First-principles data

Task: estimate the r2SCAN-L result for CaCdZn2Te4 (R3m).
Answer: hole mass (harmonic mean over directions) 0.457 m_e